{"formula": "diamond-cubic Ge", "sg": "Fd-3m", "case": "Sb on Ge's site next to a vacancy of Ge, at the measured lattice, charge -3, atom: Sb with 6 Ge at 2.66 to 3.28 Å, part of the defect", "xc": "HSE06 ΔSCF on r²SCAN geometries", "remark": "such values missed their lab check, which had only other elements; one k-point can split like atoms by about 0.3 eV", "Sb 3d core-level shift with respect to Sb_Ge in the +1 charge state [eV]": -1.39}